the reaction Rh(CH2CHCCH2)(Cp)* → Rh(Cp)* + CH2CHCCH2* on Rh(211) | harmonic transition-state theory on RPBE//rev-vdW-DF2 | log10 of the forward rate constant in s⁻¹ (200 °C): 12.2 | log10 of the forward rate constant in s⁻¹ (300 °C): 12.3 | log10 of the forward rate constant in s⁻¹ (400 °C): 12.4 | log10 of the backward rate constant in s⁻¹ (300 °C, per site at unit coverages): 11.2
SiCl3CH3* → SiCl2CH3* + Cl* on Co/Si-terminated CoSi(100) | harmonic transition-state theory on r2SCAN+rVV10//rev-vdW-DF2 (remark: the same calculation in rev-vdW-DF2 missed its lab check on barriers; an adsorbed state has a lower form, perhaps behind a barrier; DFT didn't follow the whole path; the slab's lower magnetic state isn't used) | log10 of the forward rate constant in s⁻¹ (200 °C): 8.9 | log10 of the forward rate constant in s⁻¹ (300 °C): 9.5 | log10 of the forward rate constant in s⁻¹ (400 °C): 10.0
reaction Si(CH3)(OCH(CH2N(CH3)2)(CH3))* → dmap* + SiCH3* on Cu(111), dmap: 1-dimethylamino-2-propoxide | harmonic transition-state theory on optB88-vdW//rev-vdW-DF2 (remark: the same calculation in rev-vdW-DF2 missed its lab check on barriers) | log10 of the forward rate constant in s⁻¹ (200 °C): -0.9 | log10 of the forward rate constant in s⁻¹ (300 °C): 1.5 | log10 of the forward rate constant in s⁻¹ (400 °C): 3.2 | log10 of the backward rate constant in s⁻¹ (300 °C, per site at unit coverages): 7.8
the reaction SiH4* → SiH3* + H* on Si-terminated C54-TiSi2(111) precovered with 17.6 Ti per nm², 1.36 nm² cell | harmonic transition-state theory on rev-vdW-DF2 (remark: this method missed its lab check on clean surfaces' barriers; an adsorbed state may be short-lived; it may split as it lands; the program warned about an electronic state; the saddle is mainly another motion than the bond's breaking) | log10 of the forward rate constant in s⁻¹ (200 °C): 12.1 | log10 of the forward rate constant in s⁻¹ (300 °C): 12.1 | log10 of the forward rate constant in s⁻¹ (400 °C): 12.1
SiH4* → SiH3* + H* on Ni/Si-terminated NiSi(111) | harmonic transition-state theory on optB88-vdW//rev-vdW-DF2 (remark: the same calculation in rev-vdW-DF2 missed its lab check on barriers; the saddle is mainly another motion than the bond's breaking) | log10 of the forward rate constant in s⁻¹ (200 °C): 8.8 | log10 of the forward rate constant in s⁻¹ (300 °C): 9.2 | log10 of the forward rate constant in s⁻¹ (400 °C): 9.6 | log10 of the backward rate constant in s⁻¹ (300 °C, per site at unit coverages): 0.0 | log10 of the reaction probability per collision from the gas (300 °C): -2.0
the reaction Mo(NH2)(PF3)3* → Mo(NH)(PF3)3* + H* on Mo/N-terminated β-Mo2N(001) | harmonic transition-state theory on RPBE//rev-vdW-DF2 | log10 of the forward rate constant in s⁻¹ (200 °C): -0.7 | log10 of the forward rate constant in s⁻¹ (300 °C): 1.7 | log10 of the forward rate constant in s⁻¹ (400 °C): 3.4 | log10 of the backward rate constant in s⁻¹ (300 °C, per site at unit coverages): 3.6
F* + SiH4* → HF* + SiH3* on Si-terminated NbSi2(10-12) | harmonic transition-state theory on optB88-vdW//rev-vdW-DF2 (remark: the same calculation in rev-vdW-DF2 missed its lab check on barriers) | log10 of the forward rate constant in s⁻¹ (200 °C, per site at unit coverages): -3.2 | log10 of the forward rate constant in s⁻¹ (300 °C, per site at unit coverages): -0.3 | log10 of the forward rate constant in s⁻¹ (400 °C, per site at unit coverages): 1.8 | log10 of the backward rate constant in s⁻¹ (300 °C, per site at unit coverages): 6.5
reaction chd* → cyclo[CH2CHCHCHCHCH]* + H* on N/Ti-terminated TiN(100), chd: 1,3-cyclohexadiene | harmonic transition-state theory on optB88-vdW//rev-vdW-DF2 (remark: the same calculation in rev-vdW-DF2 missed its lab check on barriers) | log10 of the forward rate constant in s⁻¹ (200 °C): 2.1 | log10 of the forward rate constant in s⁻¹ (300 °C): 3.9 | log10 of the forward rate constant in s⁻¹ (400 °C): 5.2 | log10 of the backward rate constant in s⁻¹ (300 °C, per site at unit coverages): 4.4 | log10 of the reaction probability per collision from the gas (300 °C): -5.2
the reaction CHCHC(CHC)CHCH* + O* → CHCHC(CHC)CHC* + OH* on Co(0001) | harmonic transition-state theory on r2SCAN+rVV10//rev-vdW-DF2 (remark: the same calculation in rev-vdW-DF2 missed its lab check on barriers; its magnetic state may differ from rev-vdW-DF2's) | log10 of the forward rate constant in s⁻¹ (200 °C, per site at unit coverages): 0.7 | log10 of the forward rate constant in s⁻¹ (300 °C, per site at unit coverages): 2.9 | log10 of the forward rate constant in s⁻¹ (400 °C, per site at unit coverages): 4.4 | log10 of the backward rate constant in s⁻¹ (300 °C, per site at unit coverages): 4.6
reaction Al(N(CH3)2)2(acac)* → Al(N(CH3)2)2* + acac* on Al-terminated θ-CuAl2(001), acac: acetylacetonate | harmonic transition-state theory on r2SCAN+rVV10//rev-vdW-DF2 (remark: the same calculation in rev-vdW-DF2 missed its lab check on barriers; the surface itself rearranges; DFT didn't follow the whole path) | log10 of the forward rate constant in s⁻¹ (200 °C): -1.5 | log10 of the forward rate constant in s⁻¹ (300 °C): 1.0 | log10 of the forward rate constant in s⁻¹ (400 °C): 2.7 | log10 of the backward rate constant in s⁻¹ (300 °C, per site at unit coverages): 3.1 | log10 of the reaction probability per collision from the gas (300 °C): 0.0
NiCl2* → NiCl* + Cl* on Al/Ni-terminated NiAl(110) | harmonic transition-state theory on rev-vdW-DF2 (remark: this method missed its lab check on barriers) | log10 of the forward rate constant in s⁻¹ (200 °C): 9.8 | log10 of the forward rate constant in s⁻¹ (300 °C): 10.2 | log10 of the forward rate constant in s⁻¹ (400 °C): 10.5 | log10 of the backward rate constant in s⁻¹ (300 °C, per site at unit coverages): 11.5 | log10 of the reaction probability per collision from the gas (300 °C): 0.0
loss of one Br atom from adsorbed SiBrN(CH3)2 to the surface, forming SiN(CH3)2* and Br*, on Si-terminated Mo3Si(110) | harmonic transition-state theory on r2SCAN+rVV10//rev-vdW-DF2 (remark: the same calculation in rev-vdW-DF2 missed its lab check on barriers) | log10 of the forward rate constant in s⁻¹ (200 °C): 9.0 | log10 of the forward rate constant in s⁻¹ (300 °C): 9.9 | log10 of the forward rate constant in s⁻¹ (400 °C): 10.6 | log10 of the backward rate constant in s⁻¹ (300 °C, per site at unit coverages): 11.1
decomposition of the MoO adsorbate to Mo and O adatoms on molybdenum (111) | harmonic transition-state theory on RPBE//rev-vdW-DF2 | log10 of the forward rate constant in s⁻¹ (200 °C): 4.5 | log10 of the forward rate constant in s⁻¹ (300 °C): 6.0 | log10 of the forward rate constant in s⁻¹ (400 °C): 7.1 | log10 of the backward rate constant in s⁻¹ (300 °C, per site at unit coverages): 10.1
the reaction CHCHC(C)O* + O* → CCHC(C)O* + OH* on Ru(10-15) | harmonic transition-state theory on rev-vdW-DF2 (remark: this method missed its lab check on barriers) | log10 of the forward rate constant in s⁻¹ (200 °C, per site at unit coverages): 0.2 | log10 of the forward rate constant in s⁻¹ (300 °C, per site at unit coverages): 2.5 | log10 of the forward rate constant in s⁻¹ (400 °C, per site at unit coverages): 4.1 | log10 of the backward rate constant in s⁻¹ (300 °C, per site at unit coverages): 2.3
Cl elimination from cyclo[CH(SiCl3)CHCHCHCH]* to give cyclo[CH(SiCl2)CHCHCHCH]* + Cl* on the Si-terminated (011) face of PtSi (b < a < c) | harmonic transition-state theory on r2SCAN+rVV10//rev-vdW-DF2 (remark: the same calculation in rev-vdW-DF2 missed its lab check on barriers) | log10 of the forward rate constant in s⁻¹ (200 °C): 1.5 | log10 of the forward rate constant in s⁻¹ (300 °C): 3.5 | log10 of the forward rate constant in s⁻¹ (400 °C): 5.0 | log10 of the backward rate constant in s⁻¹ (300 °C, per site at unit coverages): -6.0 | log10 of the reaction probability per collision from the gas (300 °C): 0.0
CH3CHCH* dissociation to CH3CCH* + H* on Si-terminated RhSi(011), a MnP-type structure indexed with b < a < c | harmonic transition-state theory on optB88-vdW//rev-vdW-DF2 (remark: the same calculation in rev-vdW-DF2 missed its lab check on barriers) | log10 of the forward rate constant in s⁻¹ (200 °C): 1.5 | log10 of the forward rate constant in s⁻¹ (300 °C): 3.4 | log10 of the forward rate constant in s⁻¹ (400 °C): 4.7 | log10 of the backward rate constant in s⁻¹ (300 °C, per site at unit coverages): 4.9
surface reaction SiICH2CHCH2* → SiCH2CHCH2* + I* on the Ni-terminated δ-Ni2Si(100) surface (axes b < a < c) | harmonic transition-state theory on rev-vdW-DF2 (remark: this method missed its lab check on barriers) | log10 of the forward rate constant in s⁻¹ (200 °C): 11.7 | log10 of the forward rate constant in s⁻¹ (300 °C): 11.9 | log10 of the forward rate constant in s⁻¹ (400 °C): 11.9 | log10 of the backward rate constant in s⁻¹ (300 °C, per site at unit coverages): 6.9
the reaction Hf(N(CH3)2)2(NH)* → Hf(N(CH3)2)2N* + H* on Hf/N-terminated HfN(100) | harmonic transition-state theory on r2SCAN+rVV10//rev-vdW-DF2 (remark: the same calculation in rev-vdW-DF2 missed its lab check on barriers; the program warned about an electronic state) | log10 of the forward rate constant in s⁻¹ (200 °C): -1.6 | log10 of the forward rate constant in s⁻¹ (300 °C): 0.9 | log10 of the forward rate constant in s⁻¹ (400 °C): 2.6 | log10 of the backward rate constant in s⁻¹ (300 °C, per site at unit coverages): -1.3
reaction AlH3Cl* + TaCl4* → TaHCl4* + AlH2Cl* on the Al-terminated Al3Ta(110) surface | harmonic transition-state theory on r2SCAN+rVV10//rev-vdW-DF2 (remark: the same calculation in rev-vdW-DF2 missed its lab check on barriers; the program warned about an electronic state; a lower path, on which other bonds change too, may exist) | log10 of the forward rate constant in s⁻¹ (200 °C, per site at unit coverages): 2.2 | log10 of the forward rate constant in s⁻¹ (300 °C, per site at unit coverages): 4.1 | log10 of the forward rate constant in s⁻¹ (400 °C, per site at unit coverages): 5.5
reaction CHC* → CH* + C* on Al/Sc-terminated Al3Sc(111) precovered with 13.8 Al per nm², 1.16 nm² surface supercell | harmonic transition-state theory on r2SCAN+rVV10//rev-vdW-DF2 (remark: the same calculation in rev-vdW-DF2 missed its lab check on clean surfaces' barriers; the barrier may be too high, as the path starts above the reactants' lowest state) | log10 of the forward rate constant in s⁻¹ (200 °C): 3.4 | log10 of the forward rate constant in s⁻¹ (300 °C): 5.2 | log10 of the forward rate constant in s⁻¹ (400 °C): 6.4 | log10 of the backward rate constant in s⁻¹ (300 °C, per site at unit coverages): -5.0
ligand dissociation (Al(CH3CH(CH2)CH3)3Br* → Al(CH3CH(CH2)CH3)2Br* + CH3CH(CH2)CH3*) on the Al termination of Al3Ti(110) | harmonic transition-state theory on rev-vdW-DF2 (remark: this method missed its lab check on barriers; only an estimate, as no saddle converged) | log10 of the forward rate constant in s⁻¹ (200 °C): 7.2 | log10 of the forward rate constant in s⁻¹ (300 °C): 8.1 | log10 of the forward rate constant in s⁻¹ (400 °C): 8.7 | log10 of the backward rate constant in s⁻¹ (300 °C, per site at unit coverages): 5.5
the reaction SiN* → N* + Si* on Al-terminated RuAl(100) | harmonic transition-state theory on RPBE//rev-vdW-DF2 | log10 of the forward rate constant in s⁻¹ (200 °C): -1.8 | log10 of the forward rate constant in s⁻¹ (300 °C): 0.8 | log10 of the forward rate constant in s⁻¹ (400 °C): 2.6 | log10 of the backward rate constant in s⁻¹ (300 °C, per site at unit coverages): 0.2
SiClN(CH3)2(ads) → N(CH3)2(ads) + SiCl(ads) on IrSi(011) with Si termination, axes b < a < c | harmonic transition-state theory on RPBE//rev-vdW-DF2 | log10 of the forward rate constant in s⁻¹ (200 °C): 7.6 | log10 of the forward rate constant in s⁻¹ (300 °C): 8.6 | log10 of the forward rate constant in s⁻¹ (400 °C): 9.4 | log10 of the backward rate constant in s⁻¹ (300 °C, per site at unit coverages): 9.2
cyclo[CH(SiCl3)CHCHCHCH]* → cyclo[CH(SiCl2)CHCHCHCH]* + Cl* on Co/Si-terminated CoSi2(110) | harmonic transition-state theory on r2SCAN+rVV10//rev-vdW-DF2 (remark: the same calculation in rev-vdW-DF2 missed its lab check on barriers) | log10 of the forward rate constant in s⁻¹ (200 °C): 3.1 | log10 of the forward rate constant in s⁻¹ (300 °C): 4.6 | log10 of the forward rate constant in s⁻¹ (400 °C): 5.7 | log10 of the backward rate constant in s⁻¹ (300 °C, per site at unit coverages): -3.6 | log10 of the reaction probability per collision from the gas (300 °C): -0.1